[LDA + Kubo-Greenwood on PBEsol geometries] TaN in P-6m2, randomly placed H atoms on N sites, 11.8 per 100 lattice sites, or 24% of the N sites, atoms at rest, averaged over directions (remark: not checked against measurements; unreliable and perhaps mostly an artifact, as the method gives even the perfect crystal a sizable resistivity; the host has few or slow carriers, so it may be off severalfold; many defects may have changed form on relaxing; not fully relaxed): electrical resistivity in the T → 0 limit = 384 micro-ohm cm, specific residual resistivity of the defects ρ0/c = 33 μΩ cm per % of sites
[LDA + Kubo-Greenwood on PBEsol geometries] Re2Al in I4/mmm, No. 139, randomly distributed Al vacancies, 6.2 defects per 100 lattice sites, i.e. 19% of the Al sublattice, static lattice, directionally averaged (remark: not checked against measurements; a cell changed shape, which a film might not allow): electrical resistivity in the T → 0 limit = 50.5 micro-ohm cm, specific residual resistivity of the defects ρ0/c = 8.2 μΩ cm per % of sites
[PBEsol + Kubo-Greenwood] TiSi2 with an amorphous structure, melt-and-quench structure, atoms held fixed (remark: the same calculation in r2SCAN missed its lab check on glasses; such Si-rich glasses come out far too low; a learned potential made the glass): resistivity at 0 K = 174 micro-ohm cm
[PBEsol + Kubo-Greenwood] ZrN in Fm-3m, randomly placed H atoms on N sites, 2.9 per 100 lattice sites, or 6% of the N sites, atoms at rest, averaged over directions (remark: not checked against measurements): electrical resistivity in the T → 0 limit = 31.6 micro-ohm cm, specific residual resistivity of the defects ρ0/c = 11 μΩ cm per % of sites
[r²SCAN + Kubo-Greenwood on PBEsol geometries] NiAl (nickel monoaluminide) in Pm-3m, No. 221, randomly distributed Ni_Al substitutional defects, 2.8 defects per 100 lattice sites, i.e. 6% of the Al sublattice, static lattice, directionally averaged (remark: not checked against measurements): electrical resistivity in the T → 0 limit = 10.3 micro-ohm cm, specific residual resistivity of the defects ρ0/c = 3.6 μΩ cm per % of sites
[LDA + Kubo-Greenwood on PBEsol geometries] Ni2Si in Pnma, randomly placed Si atoms on Ni sites, 6.2 per 100 lattice sites, or 9% of the Ni sites, atoms at rest, averaged over directions (remark: not checked against measurements): electrical resistivity in the T → 0 limit = 71.2 micro-ohm cm, specific residual resistivity of the defects ρ0/c = 11 μΩ cm per % of sites
[PBEsol + Kubo-Greenwood] Al2Sc in Fd-3m, antisite disorder, long-range order parameter 0.76, where 1 is ordered and 0 random, atoms at rest, averaged over directions (remark: not checked against measurements): electrical resistivity in the T → 0 limit = 124 micro-ohm cm
[LDA + Kubo-Greenwood on PBEsol geometries] RuAl (ruthenium aluminide) in Pm-3m, No. 221, chemical (antisite) disorder, long-range order parameter S = 0.75, with 1 fully ordered and 0 fully disordered, static lattice, directionally averaged (remark: not checked against measurements; run without spin, though such a defect may be magnetic): electrical resistivity in the T → 0 limit = 157 micro-ohm cm
[LDA + Kubo-Greenwood on PBEsol geometries] WSi2 in I4/mmm, randomly placed Si atoms on W sites, 5.8 per 100 lattice sites, or 17% of the W sites, atoms at rest, averaged over directions (remark: not checked against measurements; the host has few or slow carriers, so it may be off severalfold): electrical resistivity in the T → 0 limit = 272 micro-ohm cm, specific residual resistivity of the defects ρ0/c = 47 μΩ cm per % of sites
[LDA + Kubo-Greenwood on PBEsol geometries] IrAl in Pm-3m, No. 221, chemical (antisite) disorder, long-range order parameter S = 0.51, with 1 fully ordered and 0 fully disordered, static lattice, directionally averaged (remark: not checked against measurements; spin-orbit coupling, which is left out, would probably raise it; the lattice partly rebuilt itself on relaxing; a cell changed shape, which a film might not allow; not fully relaxed): electrical resistivity in the T → 0 limit = 208 micro-ohm cm
[PBEsol + Kubo-Greenwood] Ru2Si in Pnma, antisite disorder, long-range order parameter 0.74, where 1 is ordered and 0 random, atoms at rest, averaged over directions (remark: not checked against measurements): electrical resistivity in the T → 0 limit = 175 micro-ohm cm
[PBEsol + Kubo-Greenwood] Pd2Si (palladium silicide) in P-62m, No. 189, randomly distributed Si_Pd substitutional defects, 3.2 defects per 100 lattice sites, i.e. 5% of the Pd sublattice, static lattice, directionally averaged (remark: not checked against measurements; part may come from the host's own distortion; a cell changed shape, which a film might not allow): electrical resistivity in the T → 0 limit = 115 micro-ohm cm, specific residual resistivity of the defects ρ0/c = 36 μΩ cm per % of sites
[PBEsol + Kubo-Greenwood] ZrSi2 (zirconium disilicide) in Cmcm, No. 63, randomly distributed Zr vacancies, 5.9 defects per 100 lattice sites, i.e. 18% of the Zr sublattice, static lattice, directionally averaged (remark: not checked against measurements): electrical resistivity in the T → 0 limit = 146 micro-ohm cm, specific residual resistivity of the defects ρ0/c = 25 μΩ cm per % of sites
[PBEsol + Kubo-Greenwood] Rh (rhodium) in Fm-3m, No. 225, randomly distributed Si_Rh substitutional defects, 5.8 defects per 100 lattice sites, static lattice, directionally averaged (remark: not checked against measurements): electrical resistivity in the T → 0 limit = 21.2 micro-ohm cm, specific residual resistivity of the defects ρ0/c = 3.7 μΩ cm per % of sites
[PBEsol + Kubo-Greenwood] Al3Sc (scandium trialuminide) in Pm-3m, No. 221, randomly located hydrogen interstitial defects (H_i), 5.8 for every 100 lattice sites, starting position chosen with an ML potential, no atomic motion, mean over directions (remark: not checked against measurements; the interstitials may not be on their most stable site; another site could change it twofold or more): electrical resistivity in the T → 0 limit = 20.8 micro-ohm cm, specific residual resistivity of the defects ρ0/c = 3.6 μΩ cm per % of sites
[r²SCAN + Kubo-Greenwood on PBEsol geometries] TaC in Fm-3m, randomly placed C vacancies, 5.8 per 100 lattice sites, or 12% of the C sites, atoms at rest, averaged over directions (remark: not checked against measurements): electrical resistivity in the T → 0 limit = 80.7 micro-ohm cm, specific residual resistivity of the defects ρ0/c = 14 μΩ cm per % of sites
[r²SCAN + Kubo-Greenwood on PBEsol geometries] Mo (molybdenum) in Im-3m, No. 229, randomly distributed Si_Mo substitutional defects, 12.0 defects per 100 lattice sites, static lattice, directionally averaged (remark: not checked against measurements): electrical resistivity in the T → 0 limit = 92.4 micro-ohm cm, specific residual resistivity of the defects ρ0/c = 7.7 μΩ cm per % of sites
[PBEsol + Kubo-Greenwood] AuAl2 (purple plague) in Fm-3m, No. 225, randomly distributed Au vacancies, 5.8 defects per 100 lattice sites, i.e. 17% of the Au sublattice, static lattice, directionally averaged (remark: not checked against measurements; spin-orbit coupling, which is left out, would probably raise it; many defects may have changed form on relaxing): electrical resistivity in the T → 0 limit = 24.7 micro-ohm cm, specific residual resistivity of the defects ρ0/c = 4.3 μΩ cm per % of sites
[LDA + Kubo-Greenwood on PBEsol geometries] RhAl (rhodium aluminide) in Pm-3m, No. 221, randomly distributed Al vacancies, 11.8 defects per 100 lattice sites, i.e. 24% of the Al sublattice, static lattice, directionally averaged (remark: not checked against measurements): electrical resistivity in the T → 0 limit = 34.0 micro-ohm cm, specific residual resistivity of the defects ρ0/c = 2.9 μΩ cm per % of sites
[LDA + Kubo-Greenwood on PBEsol geometries] Ta (tantalum) in Im-3m, No. 229, randomly located carbon interstitial defects (C_i), 3.0 defects per 100 lattice sites, static lattice, directionally averaged (remark: not checked against measurements): electrical resistivity in the T → 0 limit = 15.1 micro-ohm cm, specific residual resistivity of the defects ρ0/c = 5.0 μΩ cm per % of sites
[r²SCAN + Kubo-Greenwood on PBEsol geometries] Cu (copper) in Fm-3m, No. 225, randomly located carbon interstitial defects (C_i), 2.9 defects per 100 lattice sites, static lattice, directionally averaged (remark: not checked against measurements): electrical resistivity in the T → 0 limit = 21.8 micro-ohm cm, specific residual resistivity of the defects ρ0/c = 7.6 μΩ cm per % of sites
[r²SCAN + Kubo-Greenwood on PBEsol geometries] amorphous W36Si54N10, melt-quenched, atoms at rest (remark: this method missed its lab check on glasses; the true value may be far higher, owing to localization; such Si-rich glasses come out far too low; a learned potential made the glass): resistivity at 0 K = 307 micro-ohm cm
[LDA + Kubo-Greenwood on PBEsol geometries] Ta2N (ditantalum nitride) in P-3m1, No. 164, randomly distributed Ti_Ta substitutional defects, 12.1 defects per 100 lattice sites, i.e. 18% of the Ta sublattice, static lattice, directionally averaged (remark: not checked against measurements; the extrapolation to zero broadening is over 20% unsure): electrical resistivity in the T → 0 limit = 9.2 micro-ohm cm, specific residual resistivity of the defects ρ0/c = 0.76 μΩ cm per % of sites
[LDA + Kubo-Greenwood on PBEsol geometries] Al3Nb (niobium trialuminide) in I4/mmm, No. 139, randomly distributed Al_Nb substitutional defects, D0₂₂-type, defect concentration 25% on the niobium sublattice, 6.2 per 100 sites overall, no phonons, direction-averaged (remark: not checked against measurements; may be somewhat high, as the method gives the perfect crystal a resistivity too; the host has few or slow carriers, so it may be off severalfold): electrical resistivity in the T → 0 limit = 228 micro-ohm cm, specific residual resistivity of the defects ρ0/c = 36 μΩ cm per % of sites